First-principles data

When a Ga atom (with a share of the trapped electrons; neighbours O at 1.87, 1.95 and 1.96 Å; nearest metal In at 2.66 Å; 1.62 Å from the defect) at an O vacancy with one H 2.3 Å away (charge -1; as H on metal; the missing O was bonded to 1 In, 1 Ga and 1 Zn; the metals nearest to the vacant site are Ga at 1.6 Å, In at 1.8 Å, Zn at 2.6 Å, Zn at 2.9 Å and Ga at 3.4 Å) in a-InGaZnO (In:Ga:Zn = 2:1:1) is calculated with LAK ΔSCF on r2SCAN geometries (remark: not checked against measurements; a learned potential made the glass; metals trap two of the electrons, and in HSE06 such forms are almost never as stable as charge +1; without the cell's charged background, about 0.2 eV higher per unit of positive charge), the Ga 2p chemical shift in binding energy, referenced to the average of all Ga sites in the defect-free film is -0.46 eV.
When a Cd_Ga center in wurtzite GaN (space group P6_3mc) (charge -1, atom: Ga with 4 N at 1.89 to 1.96 Å, 3.2 Å from the defect) is calculated with r2SCAN ΔSCF (remark: such values missed their lab check, which had only other elements), the Ga 2p core-electron binding energy shift (ΔCEBE) relative to the pristine lattice is -0.51 eV, the initial-state Ga 2p binding-energy shift with respect to the pristine crystal is -0.50 eV and the final-state term of the Ga 2p CLS (referenced to the defect-free bulk) is -0.01 eV.
We ran HSE06 ΔSCF on r2SCAN geometries on a Ga atom (with a share of the trapped electrons; neighbours O at 1.88, 1.88 and 1.90 Å; nearest metal In at 2.68 Å; 1.61 Å from the defect) at an O vacancy holding one H (charge -1; as H on metal; the missing O was bonded to 1 In and 2 Ga; nearest metals Ga at 1.6 Å, In at 1.7 Å, Ga at 2.1 Å, In at 3.5 Å and In at 3.6 Å) in a-InGaZnO (In:Ga:Zn = 4:1:1) (remark: not checked against measurements; a learned potential made the glass; it may ionize in a larger cell; metals trap two of the electrons, and in HSE06 such forms are almost never as stable as charge +1; without the cell's charged background, about 0.2 eV higher per unit of positive charge) and found that its Ga 2p chemical shift in binding energy, referenced to the average of all Ga sites in the defect-free film is -0.58 eV.
We ran r2SCAN ΔSCF on a Ga atom (with a share of the trapped electrons; neighbours O at 1.93, 1.97, 2.04 and 2.25 Å; nearest metal Ga at 2.38 Å; 4.48 Å from the defect) at interstitial H (charge -1; as a hydroxyl; nearest metals Ga at 2.1 Å, Ga at 2.3 Å, In at 2.4 Å, Zn at 2.7 Å and Zn at 3.2 Å) in a-InGaZnO (In:Ga:Zn = 2:3:1) (remark: not checked against measurements; a learned potential made the glass; the structure isn't a minimum in HSE06; metals trap two of the electrons, and in HSE06 such forms are almost never as stable as charge +1; without the cell's charged background, about 0.2 eV higher per unit of positive charge) and found that its Ga 2p chemical shift in binding energy, referenced to the average of all Ga sites in the defect-free film is -0.57 eV.
When a Ga atom (neighbours O at 1.86, 1.88, 1.95 and 2.17 Å; H at 1.67 Å; nearest metal Ga at 2.94 Å; 1.67 Å from the defect) at an O vacancy holding one H (charge -1; as H on metal; the missing O was bonded to 3 Ga; nearest metals Ga at 1.9 Å, Ga at 2.0 Å, Ga at 2.2 Å, Ga at 3.0 Å and Ga at 3.2 Å) in Ga2O3 in the amorphous state is calculated with LAK ΔSCF on r2SCAN geometries (remark: not checked against measurements; a learned potential made the glass; metals trap two of the electrons; without the cell's charged background, about 0.2 eV higher per unit of positive charge), the Ga 2p chemical shift in binding energy, referenced to the average of all Ga sites in the defect-free film is -0.33 eV.
When a Ga atom (neighbours O at 1.85, 1.91, 1.99, 2.00 and 2.02 Å; nearest metal In at 3.04 Å; 2.62 Å from the defect) at interstitial H (charge +1; as a hydroxyl; nearest metals In at 2.6 Å, In at 2.6 Å, Ga at 2.6 Å, Ga at 2.7 Å and In at 3.0 Å) in a-InGaZnO (In:Ga:Zn = 3:2:1) is calculated with HSE06 ΔSCF on r2SCAN geometries (remark: not checked against measurements; a learned potential made the glass; without the cell's charged background, about 0.2 eV higher per unit of positive charge), the Ga 2p chemical shift in binding energy, referenced to the average of all Ga sites in the defect-free film is 0.01 eV.
When a Ga atom (neighbours O at 1.86, 1.86, 1.96, 1.97 and 1.99 Å; nearest metal Zn at 2.87 Å; 3.83 Å from the defect) at an O vacancy (charge +2; the missing O was bonded to 2 Ga and 1 Zn; nearest metals Ga at 2.2 Å, Zn at 2.5 Å, Ga at 2.9 Å, Ga at 3.0 Å and Ga at 3.2 Å) in amorphous In-Ga-Zn oxide (In:Ga:Zn = 1:4:1) is calculated with r2SCAN ΔSCF (remark: not checked against measurements; a learned potential made the glass; includes a lasting rearrangement of the glass; without the cell's charged background, about 0.2 eV higher per unit of positive charge), the Ga 2p chemical shift in binding energy, referenced to the average of all Ga sites in the defect-free film is -0.66 eV.
We ran r2SCAN ΔSCF on a Ga atom (with a share of the trapped electrons; neighbours O at 1.90, 1.92 and 1.94 Å; nearest metal Zn at 2.35 Å; 1.39 Å from the defect) at an O vacancy with one H 4.1 Å away (charge -1; as H on metal; the missing O was bonded to 2 Ga and 1 Zn; the metals nearest to the vacant site are Zn at 1.3 Å, Ga at 1.4 Å, Ga at 2.5 Å, Ga at 3.3 Å and Ga at 3.7 Å) in a-Ga-Zn-O (cation ratio Ga:Zn = 2:1) (remark: not checked against measurements; a learned potential made the glass; metals trap two of the electrons; includes a lasting rearrangement of the glass; without the cell's charged background, about 0.2 eV higher per unit of positive charge) and found that its Ga 2p chemical shift in binding energy, referenced to the average of all Ga sites in the defect-free film is -1.02 eV.
We ran r2SCAN ΔSCF on HSE06 geometries on a Ga atom (bonded to 3 N at 1.94 to 1.97 Å; 1.9 Å from the defect's centre; 4.0 Å into the GaN from the interface at the N face (000-1) of GaN) at an N vacancy (charge +1; 3.3 Å into the GaN from the interface at the N face (000-1) of GaN) in a stack of Si3N4 on the polar faces of GaN (remark: atoms' shifts narrowly missed their lab check; one small model of the interface) and found that its ΔEB(Ga 2p) with respect to the mean EB inside the GaN without the defect is 0.44 eV.
We ran HSE06 ΔSCF on r2SCAN geometries on a Ga atom (neighbours O at 1.86, 1.87, 1.88, 1.95 and 2.06 Å; nearest metal Ga at 3.02 Å) in amorphous In-Ga oxide (In:Ga = 1:2) (defect-free, quenched sample 8) (remark: not checked against measurements; a learned potential made the glass) and found that its Ga 2p chemical shift in binding energy, referenced to the average of all Ga sites in the defect-free film is -0.27 eV.
We ran HSE06 ΔSCF on r2SCAN geometries on a Ga atom (neighbours O at 1.82, 1.84, 1.90 and 1.95 Å; nearest metal Ga at 3.06 Å; 2.1 Å from the defect) at an O vacancy (charge +2; the missing O was bonded to 2 Ga and 1 Zn; nearest metals Zn at 2.1 Å, Ga at 2.1 Å, Ga at 2.5 Å, Ga at 3.1 Å and Ga at 3.7 Å) in a-Ga-Zn-O (cation ratio Ga:Zn = 1:1) (remark: not checked against measurements; a learned potential made the glass; includes a lasting rearrangement of the glass; without the cell's charged background, about 0.2 eV higher per unit of positive charge) and found that its Ga 2p chemical shift in binding energy, referenced to the average of all Ga sites in the defect-free film is 0.72 eV.
When an Ir_i center in zinc-blende GaAs (space group F-43m) (charge -1, atom: Ga with 1 Ir at 2.38 Å and 4 As at 2.38 to 2.79 Å, 2.4 Å from the defect) is calculated with PBEsol ΔSCF on r2SCAN geometries (remark: such values missed their lab check, which had only other elements; one k-point can split like atoms by about 0.3 eV), the Ga 2p core-electron binding energy shift (ΔCEBE) relative to the pristine lattice is -0.57 eV.
When a Ga atom (with a share of the trapped electrons; neighbours O at 1.90, 1.96 and 2.08 Å; nearest metal In at 2.66 Å; 1.69 Å from the defect) at an O vacancy holding one H (charge -1; as H on metal; the missing O was bonded to 1 In and 2 Ga; nearest metals Ga at 1.7 Å, In at 1.9 Å, Ga at 2.1 Å, Ga at 3.1 Å and Ga at 3.6 Å) in a-In-Ga-O (cation ratio In:Ga = 1:5) is calculated with r2SCAN ΔSCF (remark: not checked against measurements; a learned potential made the glass; metals trap two of the electrons, and in HSE06 such forms are almost never as stable as charge +1; without the cell's charged background, about 0.2 eV higher per unit of positive charge), the Ga 2p chemical shift in binding energy, referenced to the average of all Ga sites in the defect-free film is -0.16 eV.
We ran LAK ΔSCF on r2SCAN geometries on a Ga atom (neighbours O at 1.78, 1.79 and 1.83 Å; H at 1.70 Å; nearest metal Ga at 2.90 Å; 1.7 Å from the defect) at an O vacancy holding one H (charge +1; as H on metal; the missing O was bonded to 2 Ga and 1 Zn; nearest metals Ga at 2.0 Å, Ga at 2.0 Å, Zn at 2.6 Å, Ga at 3.1 Å and Ga at 3.3 Å) in a-Ga-Zn-O (cation ratio Ga:Zn = 5:1) (remark: not checked against measurements; a learned potential made the glass; without the cell's charged background, about 0.2 eV higher per unit of positive charge) and found that its Ga 2p chemical shift in binding energy, referenced to the average of all Ga sites in the defect-free film is 0.22 eV.
We ran PBEsol ΔSCF on HSE06 geometries on a Ga atom (bonded to 3 N at 1.93 to 1.96 Å; 1.9 Å from the defect's centre; 4.4 Å into the GaN from the interface) (the lower in binding energy of 2 such) at an N vacancy (charge +1; 3.4 Å into the GaN from the interface) in a stack of SiO2-on-GaN heterostructure with (1-100) substrate orientation (remark: atoms' shifts narrowly missed their lab check; one small model of the interface) and found that its ΔEB(Ga 2p) with respect to the mean EB inside the GaN without the defect is 0.48 eV, its Ga 2p binding energy shift due to initial-state effects, relative to the line averaged over the GaN interior before the defect is introduced is 0.87 eV and its core-hole screening term in the gallium 2p photoemission shift from the mean line inside the GaN before the defect is introduced is -0.39 eV.
We ran LAK ΔSCF on r2SCAN geometries on a Ga atom (with a share of the trapped electrons; neighbours O at 1.91, 1.91 and 1.93 Å; nearest metal Zn at 2.42 Å; 1.98 Å from the defect) at an O vacancy holding one H (charge -1; as H on metal; the missing O was bonded to 1 In, 1 Ga and 2 Zn; nearest metals Ga at 2.0 Å, Zn at 2.1 Å, Zn at 2.1 Å, In at 2.5 Å and Ga at 3.3 Å) in a-InGaZnO (In:Ga:Zn = 3:1:2) (remark: not checked against measurements; a learned potential made the glass; it may ionize in a larger cell; metals trap two of the electrons, and in HSE06 such forms are almost never as stable as charge +1; without the cell's charged background, about 0.2 eV higher per unit of positive charge) and found that its Ga 2p chemical shift in binding energy, referenced to the average of all Ga sites in the defect-free film is -0.69 eV.